formula, space group, system, functional, remark, result
hafnium oxide, Pca21, "C-on-O substitution adjacent to a Mg-on-Hf substitution (C_O–Mg_Hf), charge +1, spin 1/2, on the O site with 3 Hf at a mean 2.10 Å, about C1 symmetry, nucleus: O with 1 C at 1.39 Å, 1 Mg at 2.13 Å and 2 Hf at 2.29 to 2.64 Å, 1.39 Å from the atom with the most spin", r²SCAN on HSE06 geometries, the electron may be partly the host's own; in a test radical the isotropic part was over 25% off the all-electron value, ¹⁷O Fermi contact term -27.9 MHz; anisotropic ¹⁷O hyperfine coupling constant b (A∥ = a + 2b) -18.9 MHz
theta-Al2O3, C2/m, "interstitial H next to interstitial H, charge +1, spin 1/2, about C1 symmetry, nucleus: O with 3 Al at 1.74 to 1.83 Å, 2.46 Å from the atom with the most spin", HSE, this charge is never the stable one, ¹⁷O Fermi contact term -31.2 MHz; anisotropic ¹⁷O hyperfine coupling constant b (A∥ = a + 2b) -7.07 MHz; ¹⁷O quadrupole coupling constant 3.55 MHz; EFG asymmetry parameter η 0.28; local spin population from Voronoi analysis 0.041 electrons; s-projected spin magnetization within the atom's PAW sphere 0.004 electrons
monoclinic zirconia, -, "Al-on-Zr substitution adjacent to a Cl-on-O substitution (Al_Zr–Cl_O), charge +1, spin 1/2, on the O site with 3 Zr at a mean 2.09 Å, about C1 symmetry, nucleus: O with 3 Zr at 2.17 to 2.24 Å, with the most spin", PBEsol on HSE06 geometries, this charge is never the stable one, ¹⁷O Fermi contact term -23.9 MHz; anisotropic ¹⁷O hyperfine coupling constant b (A∥ = a + 2b) -82.5 MHz; ¹⁷O quadrupole coupling constant -7.51 MHz; local spin population from Voronoi analysis 0.544 electrons